Simulation summary

compound; symmetry; case; theory; volume [A^3/atom]
AlGa5Sb6; P3m1, #156; -1.5% isotropic strain within the (11-20) plane; PET-OMAD-S+D3(BJ) (machine-learned potential); 27